Simulation summary

Crystal & Symmetry & System & Theory & K$_0$ [GPa] \\
\hline
SnSiC2 & P3m1 & on the lattice of PbSiC2 & GGA-PBEsol & 123 \\